tetragonal ordered NaBr₀.₅Cl₀.₅ (space group P4/mmm), 1 + 1 superlattice by AM05 -> mean atomic volume 25.3 Å³/atom